Calculated properties

With r²SCAN, we obtain for tetragonal intermetallic Ca2Ag3Al4Sn (space group P-4m2) an absorption of a small sphere in water (400 to 700 nm) of 15 μm²/μm³ and an absorption of a small sphere in water (700 to 1350 nm) of 7.9 μm²/μm³.

With r²SCAN, we obtain for monoclinic intermetallic Cu6ZnGa2 (space group C2/m) an absorption of a small sphere in water (400 to 700 nm) of 20 μm²/μm³ and an absorption of a small sphere in water (700 to 1350 nm) of 2.1 μm²/μm³.

Calculations on hexagonal ordered ScAs0.5P0.5 (space group P63/mmc) with r²SCAN yield an absorption of a small sphere in water (400 to 700 nm) of 11 μm²/μm³ and an absorption of a small sphere in water (700 to 1350 nm) of 4.5 μm²/μm³.

Calculations on orthorhombic intermetallic Hf3Rh5 (space group Cmmm) with r²SCAN yield an absorption of a small sphere in water (400 to 700 nm) of 12 μm²/μm³ and an absorption of a small sphere in water (700 to 1350 nm) of 4.5 μm²/μm³.

Calculations on CuNb3Se6 (space group P63/mcm) with r²SCAN yield an absorption of a small sphere in water (400 to 700 nm) of 8.7 μm²/μm³ and an absorption of a small sphere in water (700 to 1350 nm) of 2.2 μm²/μm³.

Calculations on Ta6NiAl2 (space group P-62m) with r²SCAN yield an absorption of a small sphere in water (400 to 700 nm) of 12 μm²/μm³ and an absorption of a small sphere in water (700 to 1350 nm) of 4.0 μm²/μm³.

Calculations on RhPdZn2 (space group Fm-3m) with r²SCAN yield an absorption of a small sphere in water (400 to 700 nm) of 18 μm²/μm³ and an absorption of a small sphere in water (700 to 1350 nm) of 6.6 μm²/μm³.

With r²SCAN, we obtain for hexagonal ZnHf3N2 (zinc hafnium nitride) (space group P63/mmc) an absorption of a small sphere in water (400 to 700 nm) of 19 μm²/μm³ and an absorption of a small sphere in water (700 to 1350 nm) of 5.5 μm²/μm³.

With r²SCAN, we obtain for cubic intermetallic Ti6Be23 (space group Fm-3m) an absorption of a small sphere in water (400 to 700 nm) of 13 μm²/μm³ and an absorption of a small sphere in water (700 to 1350 nm) of 4.2 μm²/μm³.

Calculations on cubic ThB3H12 (space group Fm-3c) with r²SCAN yield an absorption of a small sphere in water (400 to 700 nm) of 3.0 μm²/μm³ and an absorption of a small sphere in water (700 to 1350 nm) of 30 μm²/μm³.

Calculations on hexagonal MgRh6P4 (magnesium rhodium phosphide) (space group P-6m2) with r²SCAN yield an absorption of a small sphere in water (400 to 700 nm) of 12 μm²/μm³ and an absorption of a small sphere in water (700 to 1350 nm) of 5.8 μm²/μm³.

With r²SCAN, we obtain for tetragonal DyCr2Ge2 (dysprosium chromium germanide) (space group I4/mmm) an absorption of a small sphere in water (400 to 700 nm) of 12 μm²/μm³ and an absorption of a small sphere in water (700 to 1350 nm) of 6.0 μm²/μm³.